Simulation summary

Crystal & System & Functional & Remark & Result \\
\hline
non-crystalline In2O3 & reaction In-O + H2S → In-SH + H-O of one molecule with one In-O bond, reaction at one typical 2.1 Å bond, where the attacked In has 5 O ligands and the departing O binds 4 In at 99°, 106° and 126° to that bond & PBE0-D3(BJ) on r2SCAN+rVV10 geometries & a learned potential made the glass & calculated gap of the cell at Γ (before the molecule comes) 2.79 eV; calculated gap of the cell at Γ (with the molecule beside it, before it reacts) 2.73 eV; calculated gap of the cell at Γ (at the transition state) 2.72 eV; calculated gap of the cell at Γ (in the product) 2.74 eV \\
amorphous GeO2 & reaction Ge-O + NH3 → Ge-NH2 + H-O of one molecule with one Ge-O bond, at one 1.76 Å bond picked as typical, with the attacked Ge bonded to O at 1.76, O at 1.76, O at 1.76 and O at 1.77 Å, and the leaving O to 2 Ge at an angle of 126° to the bond & r2SCAN+rVV10 & a learned potential made the glass & calculated gap of the cell at Γ (before the molecule comes) 3.92 eV; calculated gap of the cell at Γ (with the molecule beside it, before it reacts) 3.44 eV; calculated gap of the cell at Γ (in the product) 3.45 eV \\